| Compound | Space group | System | Method | Remark | Result |
|---|---|---|---|---|---|
| Ir | Fm3̄m, #225 | freestanding 0.77-nm-thick (100)-oriented thin film, 4 layers of atoms, upper face decorated with ordered oxygen adatoms (6.7 nm⁻²), J ∥ [011], T = 300 K | PBEsol on rescaled r²SCAN geometries | not checked against measurements | Sharvin conductance per unit width with E_F shifted by -0.2 eV 14.4 G₀/nm; Sharvin conductance per unit width with E_F shifted by -0.1 eV 14.0 G₀/nm; Sharvin conductance per unit width with E_F shifted by +0.1 eV 12.3 G₀/nm; Sharvin conductance per unit width with E_F shifted by +0.2 eV 12.7 G₀/nm |
| Cu | Fm-3m | free-standing 3.93 nm thick (100) film, 22 atomic layers, 300 K, current along [001] | RPBE on rescaled r²SCAN geometries | not checked against measurements | Sharvin conductance per unit width 53.7 G₀/nm; area-specific ballistic conductance G_bal/A 1.03 ×10¹⁵ S/m²; ballistic conductance per unit area relative to bulk 0.981; CRTA conductivity divided by the bulk value at identical τ 0.952 |
| AlRu | Pm3̄m, #221 | freestanding 2.95-nm-thick (110)-oriented thin film, 14 layers of atoms, upper face decorated with ordered nitrogen adatoms (7.9 nm⁻²), J ∥ [001], T = 300 K | PBEsol on rescaled r²SCAN geometries | not checked against measurements; functionals differ widely on its moments | Sharvin conductance per unit width with E_F shifted by -0.2 eV 43.5 G₀/nm; Sharvin conductance per unit width with E_F shifted by -0.1 eV 44.2 G₀/nm; Sharvin conductance per unit width with E_F shifted by +0.1 eV 38.0 G₀/nm; Sharvin conductance per unit width with E_F shifted by +0.2 eV 34.5 G₀/nm |